With HSE06, we obtain for MgO8Sn5Zn2 in Pmm2 (remark: doubtful: it includes the strain energy of another functional's geometry) an energy of mixing from Mg3Sn5O8 and Zn3Sn5O8 in the P4mm structure of -1.282 meV/atom. Calculations on Mg2O8Sn5Zn in Pmm2 with HSE06 (remark: doubtful: it includes the strain energy of another functional's geometry) yield an energy of mixing from Mg3Sn5O8 and Zn3Sn5O8 in the P4mm structure of 1.890 meV/atom.